Task: estimate the r²SCAN+rVV10//rev-vdW-DF2 result for SiHF2(ads) on Mo(111) (remark: the same calculation in rev-vdW-DF2 missed its lab check).
Answer: formation energy (against HF(g), SiH4(g) and H2(g)) -5.07 eV

Q: What does r²SCAN+rVV10 give for Al0.75Sc0.25N in the zinc blende structure with zinc occupying 4.17% of the cation sites and oxygen 4.17% of the anion sites (stress-free, one quasi-random Al34Sc12Zn2N46O2 cell) (remark: the same calculation in HSE06 missed its lab check)?
A: The theoretical band gap (counting any defect levels) is 3.11 eV.

Q: What does r²SCAN+rVV10 give for Sr-doped antipolar orthorhombic Pbca ZrO2 with 3.12% Sr on the cation sites and 1.56% charge-compensating O vacancies on the O sites (clamped to the polar phase's (001) plane at +1% biaxial strain, in its own lowest orientation, one quasi-random Zr31SrO63 cell) (remark: not checked against measurements)?
A: The shortest edge of the pseudocubic cell is 5.008 Å, the middle edge of the pseudocubic cell is 5.117 Å and the longest edge of the pseudocubic cell is 5.334 Å.

Q: What does r²SCAN on HSE06 geometries give for Si_i in β-Si3N4 (charge -1, spin 1/2, about Cs symmetry, nucleus: N with 3 Si at 1.74 to 1.76 Å, 3.07 Å from the atom with the most spin, mean of 2 alike)?
A: The quadrupole coupling eQVzz/h of ¹⁴N is -2.38 MHz and the net spin on the atom (in its Voronoi cell) is 0.023 electrons.